First-principles data

DFT (r2SCAN) run on Ba₂AgTl₃ intermetallic (space group Cm, monoclinic) finished: permittivity at 633 nm (ε1) = -2.7, permittivity at 633 nm (ε2) = 19
DFT (r2SCAN) run on Y2Pd4GaSn3 (space group P-4m2) finished: permittivity at 633 nm (ε1) = -6.2, permittivity at 633 nm (ε2) = 11
DFT (r2SCAN) run on SrNiCuSi (strontium nickel copper silicide) (space group P-3m1, trigonal) finished: permittivity at 633 nm (ε1) = -3.7, permittivity at 633 nm (ε2) = 13
DFT (r2SCAN) run on V₅Cr₃ intermetallic (space group P4/mmm, tetragonal) finished: permittivity at 633 nm (ε1) = 6.9, permittivity at 633 nm (ε2) = 29